First-principles data

monoclinic W₂BiRbO₈ [C2/c] / r²SCAN+rVV10 / net magnetization: 0.0 μ_B/atom
hexagonal Cd₅Ba [P6/mmm] / PBEsol / net magnetization: 0.0 μ_B/atom
hexagonal Ni₄YB [P6/mmm] / r2SCAN / net magnetization: 0.0 μ_B/atom
hexagonal ReKP₂ [P6₃/mmc] / r²SCAN+rVV10 / net magnetization: 0.0 μ_B/atom
LaIrSi-type PtBaAs / r2SCAN / net magnetization: 0.0 μ_B/atom
GaZr2GeTe2 [P-4m2] / r²SCAN+rVV10 / net magnetization: 0.0 μ_B/atom
rhombohedral Ta₂TlTe₄ [R3̄m] / r²SCAN+rVV10 (remark: the magnetic order is undecided) / net magnetization: 0.0 μ_B/atom
hexagonal GaZr₂N [P6₃/mmc] / r2SCAN / net magnetization: 0.0 μ_B/atom